Computed values

RPBE//r²SCAN+rVV10 gives the reaction O(surface) + F2(g) → 2 F(surface) + 1/2 O2(g) on fluorinated anatase-phase TiO₂(001) with 4.7 nm⁻² of terminal F, after replacing 1.6 nm⁻² O by 2 F each (1.28 nm² supercell) (remark: not checked against measurements; a rebuilt layer, which a real surface needn't reach) a mean energy change of the reaction on going from zero to this coverage of -3.81 eV.

r²SCAN+rVV10 gives the reaction HF(g) → HF(surface, split or whole) on monoclinic HfO₂(001) surface, aminated to give 3.8 bridging NH₂ and 3.8 bridging OH per nm², onto which 7.6 HF per nm² have been adsorbed (1.05 nm² supercell) (remark: not checked against measurements; a rebuilt layer, which a real surface needn't reach; the starting surface has a lower form) a mean energy change of the reaction on going from zero to this coverage of -1.80 eV and an average reaction energy from 5.7 per nm² to this coverage of -1.45 eV.

r²SCAN+rVV10 predicts that the reaction O(g) → O(surface) on gold (111) surface, bare before adsorption, with 10.3 × 10¹⁴ O atoms/cm² adsorbed (0.87 nm² supercell) (remark: this method missed its lab check; a rebuilt layer, which a real surface needn't reach) has a mean energy change of the reaction on going from zero to this coverage of -3.01 eV.

RPBE//r²SCAN+rVV10 gives the reaction O(surface) + 1/2 S2(g) → S(surface) + 1/2 O2(g) on initially bare bixbyite Y₂O₃(111) carrying 6.2 substitutional S per nm² on O sites (1.94 nm² supercell) (remark: not checked against measurements; a rebuilt layer, which a real surface needn't reach) a mean energy change of the reaction on going from zero to this coverage of 1.75 eV.

rev-vdW-DF2//r²SCAN+rVV10 predicts that the reaction HCl(g) → HCl(surface, split or whole) on initially clean TiO₂-terminated tetragonal SrTiO₃(001) slab with 5.0 HCl per square nanometre adsorbed (1.21 nm² supercell) (remark: not checked against measurements; a rebuilt layer, which a real surface needn't reach) has a mean energy change of the reaction on going from zero to this coverage of -1.54 eV and an average reaction energy from 2.5 per nm² to this coverage of -1.45 eV.

HSE06//r²SCAN+rVV10 predicts that the reaction N(surface) + 3/2 F2(g) → 3 F(surface) + 1/2 N2(g) on F/H-terminated GaN(10-10) (F on every top Ga, H on every top N) in which 3.0 N nm⁻² have each been exchanged for 3 F (0.99 nm² supercell) (remark: not checked against measurements; a rebuilt layer, which a real surface needn't reach) has a mean energy change of the reaction on going from zero to this coverage of -8.71 eV.

RPBE//r²SCAN+rVV10 gives the reaction N(surface) + 1/2 O2(g) → O(surface) + 1/2 N2(g) on initially pristine ZrN (100), with 2.4 N per nm² replaced by O (0.84 nm² supercell) (remark: not checked against measurements) a mean energy change of the reaction on going from zero to this coverage of -1.82 eV.

rev-vdW-DF2//r²SCAN+rVV10 gives the reaction O(g) → O(surface) on initially bare 4H-SiC(11-20), after adsorbing 0.9 O per nm² (1.07 nm² cell) (remark: r2SCAN+rVV10 missed its lab check on metals; a rebuilt layer, which a real surface needn't reach; this coverage is unstable against its neighbours, or a lower structure was missed) a mean energy change of the reaction on going from zero to this coverage of -6.06 eV.

rev-vdW-DF2//r²SCAN+rVV10 predicts that the reaction HI(g) → I(surface) + 1/2 H2(g) on TiSi₂(C54)(001), rearranged from the bare surface, at 11.5 adsorbed I per nm² (1.57 nm² supercell) (remark: not checked against measurements; a rebuilt layer, which a real surface needn't reach) has a mean energy change of the reaction on going from zero to this coverage of -1.19 eV.

rev-vdW-DF2//r²SCAN+rVV10 predicts that the reaction HCl(g) → Cl(surface) + 1/2 H2(g) on rearranged, otherwise bare β-Si₃N₄(0001) slab with Cl adatoms at an areal density of 12.0 nm⁻² (1.50 nm² supercell) (remark: not checked against measurements; a rebuilt layer, which a real surface needn't reach; its edge-sharing tetrahedra may be unusually reactive) has a mean energy change of the reaction on going from zero to this coverage of -0.57 eV.

HSE06//r²SCAN+rVV10 gives the reaction 1/2 I2(g) → I(surface) on clean (2×2) adatom-reconstructed Si(111) surface, with rest atoms, after uptake of 1.3 I atoms/nm² (1.53 nm² supercell) (remark: r2SCAN+rVV10 missed its lab check on metals; a rebuilt layer, which a real surface needn't reach) a mean energy change of the reaction on going from zero to this coverage of -1.96 eV.

rev-vdW-DF2//r²SCAN+rVV10 predicts that the reaction H(g) → H(surface) on NbN (100) surface, bare before adsorption, with 20.6 × 10¹⁴ H atoms/cm² adsorbed (0.78 nm² supercell) (remark: not checked against measurements; a rebuilt layer, which a real surface needn't reach) has a mean energy change of the reaction on going from zero to this coverage of -2.54 eV.

r²SCAN+rVV10 gives the reaction HCl(g) → HCl(surface, split or whole) on H-terminated diamond(100)-(2×1), one H per dimer atom, after adsorption of 3.0 HCl per nm² (1.01 nm² supercell) (remark: this method missed its lab check on metals; a rebuilt layer, which a real surface needn't reach) a mean energy change of the reaction on going from zero to this coverage of 0.11 eV and an average reaction energy from 2.0 per nm² to this coverage of -0.28 eV.

(RPA+rSE)@PBEsol//r²SCAN+rVV10 predicts that the reaction H(surface) + HF(g) → F(surface) + H2(g) on H-capped Ge(100)-(2×1) dimer surface, one H per dimer atom, after F substitution of 6.3 H per square nanometre (1.28 nm² supercell) (remark: r2SCAN+rVV10 missed its lab check on metals) has a mean energy change of the reaction on going from zero to this coverage of -0.48 eV.

r²SCAN+rVV10 predicts that the reaction 1/2 N2(g) → N(surface) on ruthenium (10-10) surface, bare before adsorption, with 1.1 × 10¹⁴ N atoms/cm² adsorbed (0.92 nm² supercell) (remark: this method missed its lab check; r2SCAN+rVV10's magnetism here may be an artefact) has a mean energy change of the reaction on going from zero to this coverage of -0.77 eV.

r²SCAN+rVV10 gives the reaction HF(g) → HF(surface, split or whole) on initially adsorbate-free monoclinic WO₃(001) after uptake of 5.5 HF per nm² (1.08 nm² supercell) (remark: not checked against measurements) a mean energy change of the reaction on going from zero to this coverage of -1.05 eV and an average reaction energy from 3.7 per nm² to this coverage of -1.02 eV.